DFT results

* HfNb2WP4 (Pmm2): DFT (r2SCAN) ΔEf -0.97 eV atom⁻¹
* Al₃Ti₆C₂N (Cm, monoclinic): MACE-MPA-0 (machine-learned potential) K0 141 GPa